Calculated properties

Compound; Space group; Functional; Remark; Computed VBM–CBM gap [eV]
TaTm5Ba14O24; R-3, #148; HSE06; 4f levels left out; 4.7